Simulation summary

DFT (r2SCAN) gives L12 NbCo3 a density of states N(E) averaged over approximately E_F ± 0.4 eV of 0.849 states/eV per atom. PET-OMAD-S (machine-learned potential) predicts that Hf2Zr2C2SeS [P-6m2] (1 + 1 superlattice) has an atomic volume of 15.2 Å3/atom. DFT (r2SCAN) predicts that ordered CuSi0.5Ge0.5AsTe [#160] (m/n superlattice, m = 2, n = 2) has a D_calc of 5.483 g cm⁻³, a mean nearest-neighbor separation of 2.428 Å, a lattice constant a of 4.069 Å, a c-axis lattice parameter of 80.20 Å, an average nearest-neighbor distance around Ge (CN = 4) of 2.563 Å and an average nearest-neighbor distance around Si (CN = 4) of 2.517 Å. DFT-PBEsol gives ordered NiZn0.5Hg0.5Ga [#115] (m/n superlattice, m = 2, n = 2) an atomic volume of 15.8 Å3/atom. DFT-PBEsol gives the V-Cr-Pt compound VCrPt2 [#123] (m/n superlattice, m = 4, n = 4) an atomic volume of 13.5 Å3/atom. DFT-PBEsol gives cubic CaGeO3 perovskite an electron band mass of 0.20 m₀. MACE-MPA-0 (machine-learned potential) gives the Sr-Co-Ga compound SrCo2Ga2 [#70] a formation energy of -0.21 eV atom⁻¹. v2-sregTM predicts that MnRu2Sb (manganese ruthenium antimonide) [#123] has a net spin moment of 0.99 μB/atom. hybrid DFT (HSE06) gives Ba2H2O2BrCl [#156] (m/n superlattice, m = 2, n = 2) an atomic volume of 23.0 Å3/atom. DFT (r2SCAN) predicts that Cu3AsSe4 [P-43m] has an atomic volume of 21.5 Å3/atom. revTPSS predicts that ordered CdTe0.5S0.5Se2 [#12] (m/n superlattice, m = 1, n = 1) has a density of states N(E) averaged over approximately E_F ± 0.4 eV of 0.170 states/eV per atom. DFT (LDA) predicts that an ultrathin sheet of Sb2S2Te (bilayer, 0° twist, S atop S) has a calculated minimum vertical band gap of 1.041 eV.